{"compound": "PtPd5", "space_group": "P-62m", "method": "EAM (force field)", "elastic modulus C44 [GPa]": 40.28, "isotropic Poisson ratio (VRH)": 0.366, "longitudinal sound velocity vl (polycrystalline) [km/s]": 4.423, "polycrystalline shear wave velocity [km/s]": 2.031, "Debye temperature derived from elastic moduli [K]": 277.9}
{"compound": "PdPt2NiSi4", "space_group": "Pm", "method": "r2SCAN", "remark": "doubtful: the average over energy may be far from the value at the Fermi level itself, and can even change the other way", "near-Fermi-level density of states (DOS, window half-width ≈ 0.2 eV) [states/eV per atom]": 0.253}
{"compound": "ordered PbS0.5Te0.5", "space_group": "R3m", "system": "+1% biaxial strain in the (0001) plane", "method": "r2SCAN", "energy difference ΔE with respect to the unstrained lattice [meV per atom]": 1.314, "avg. in-plane stress (+ = tension) [GPa]": 0.707}
{"compound": "PtHfS4", "space_group": "P1", "system": "at 3 GPa", "method": "r2SCAN0", "theoretical VBM–CBM gap [eV]": 2.27}
{"compound": "Ga2LiPSe2", "space_group": "I-4m2", "method": "MS2", "theoretical VBM–CBM gap [eV]": 1.86}
{"compound": "NiRhCo4", "space_group": "P-6m2", "method": "r2SCAN+rVV10", "elastic modulus C13 [GPa]": 136.4, "elastic modulus C33 [GPa]": 433.2, "elastic modulus C44 [GPa]": 98.96, "largest atomic spin magnetic moment [μB]": 1.980, "M_orb for the most magnetic atomic species [μB]": 0.076, "isotropic Poisson ratio (VRH)": 0.305}
{"compound": "Al4NiPt2", "space_group": "R-3m", "method": "PBEsol", "bulk modulus B0 [GPa]": 164}
{"compound": "ordered ZnTe0.5Se0.5", "space_group": "P-4m2", "method": "HSE06", "density [g/cm³]": 5.387, "average nearest-neighbor distance [Å]": 2.551, "a-axis length [Å]": 4.200, "unit-cell parameter c [Å]": 11.79, "average of the 4 shortest interatomic distances from the Te site [Å]": 2.632}
{"compound": "AlIn2Cd3", "space_group": "Cmmm", "system": "-2.4% biaxial strain in the (001) plane", "method": "PBEsol", "near-Fermi-level density of states (DOS, window half-width ≈ 0.2 eV) [states/eV per atom]": 0.365, "avg. in-plane stress (+ = tension) [GPa]": -2.446}
{"compound": "Cd4SnTe5", "space_group": "R-3m", "method": "r2SCAN", "mean atomic volume [Å3/atom]": 28.8}
{"compound": "CsIF", "space_group": "I4/mmm", "method": "PBEsol", "static dielectric constant ε0": 10.5}
{"compound": "SnHf2SSe5", "space_group": "P3m1", "method": "rev-vdW-DF2", "mean atomic volume [Å3/atom]": 25.0}